formula; symmetry; system; theory; remark; result; observed
Hf4IrAs(101) surface; P4/mcc, #124; thickness t = 6.3 Å; MS-PBEl; doubtful: the differences between the cells may be largely numerical noise or rounding; work function Φ 3.64 eV; -
MgZn3S4; P-43m, #215; As-on-S substitution (As_S), 1/16 substitution; LAK; doubtful: it includes the strain energy of another functional's geometry; substitution energy E_sub 3.12 eV; -
Co4GaSe8; F-43m; (001) surface, 5.0 Å film; r²SCAN+rVV10; -; work function Φ 5.24 eV; -
BaCaPdO3; C2/c, #15; -; r2SCAN; doubtful: the cell and its end members may not have kept one structure; ΔH_mix relative to Ba2PdO3 (Immm) and Ca2PdO3 (Immm) 78.44 meV/atom; -
Co2Ge3Si; Aem2, #39; -; PET-OMat-S (machine-learned potential); -; formation enthalpy -0.20 eV atom⁻¹; -
SrAg6As2; P4/mmm; neutral Sr-on-Ag antisite (site 3 of 3), 36-atom cell; MN15-L; -; electronic density of states near the Fermi level (within about 0.4 eV) 0.319 states/eV per atom; -
PtS2 (platinum(IV) sulfide); R-3m, #166; sheet, 1 ML; TASK; -; calculated minimum direct band gap 2.459 eV; -
Y2Sb; I4/mmm, #139; Ge-on-Sb substitution (Ge_Sb), 1/10 substitution; r2SCAN; -; "unit cell dimension a 4.440 Å; length of lattice vector c 16.93 Å; doped-site bond distance d_avg, averaged over the 9 nearest neighbours 3.115 Å; relative change in mean atomic volume -0.815 %"; -
Co2Cu2Al; I4/mmm, #139; -; EAM (force field); -; lowest ω_opt(Γ) (< 0 if imaginary) 134.7 cm^-1; -
HgO; C2/c; Cu substituting for Hg, 1 in 18; r²SCAN+D4; -; "total spin moment ms of the cell 1 μB; maximum site-projected spin moment 0.622 μB"; -
MgZrAl; P-62m; -; WC; -; calculated band gap Eg 0.00 eV; -
Ca2PtPd; Fm-3m; (110) surface, 9.7 Å film; HSE06; -; calculated band gap Eg 0.00 eV; -
U2Pd2In(100) surface; P4/mbm, #127; thickness t = 7.5 Å; SOGGA; -; magnetic moment 0.07 μB/atom; -
Ta3WMo8(001) surface; Immm, #71; thickness t = 9.5 Å; SCAN+rVV10; -; work function Φ 4.16 eV; -
V2PdCu; P4/mmm, #123; neutral Cu vacancy (Vac_Cu), 32 atoms per supercell, pure elements as reference; r2SCAN; -; defect formation enthalpy ΔHf 1.93 eV; -
CaMnAsH; P4/nmm, #129; -; LDA; -; "electronic density of states near the Fermi level (within about 0.4 eV) 0.587 states/eV per atom; spin polarisation of the electronic states near the Fermi level -12.26 %; maximum site-projected spin moment 3.735 μB"; -
Mg2ZnO3(010) surface; Ama2, #40; thickness t = 11.9 Å; HSE06; -; ionisation energy 6.61 eV; -
Li2CdGeS4(110) surface; Pmn21, #31; thickness t = 10.2 Å; HSEsol; -; calculated minimum direct band gap 3.679 eV; bulk Li2CdGeS4 (Pmn21): optical gap = 3.15 eV (powder, direct, diffuse reflectance)
Mg2Zn3S5; I-4m2; neutral S vacancy (site 1 of 3), 50-atom cell, from the pure elements; PBEsol; -; defect formation enthalpy ΔHf 3.82 eV; -
CaLa2SnN; P2/m, #10; C-on-N substitution (C_N), 1/6 substitution; r²SCAN-L; -; electronic density of states near the Fermi level (within about 0.4 eV) 0.438 states/eV per atom; -
HgMg2Zn2SeTe4; Cm; -; PET-OMat-S (machine-learned potential); -; bulk modulus 38 GPa; -
Ag8Al3; C2/m, #12; neutral Al vacancy (V_Al) (next to 12 Ag), 33-site supercell; HSE06; -; electronic density of states near the Fermi level (within about 0.4 eV) 0.246 states/eV per atom; -
Ti3Ta4SiC4; P3m1, #156; Hf-on-Ta substitution (Hf_Ta) (site 1 of 4), 1/16 substitution; PBEsol; -; substitution energy E_sub -0.33 eV; -
CdZn7S6Te2; Cm; Bi substituting for Te (next to 1 Cd and 3 Zn), 1 in 4; r2SCAN; doubtful; calculated largest eigenvalue gap in the neighborhood of the Fermi level 0.306 eV; -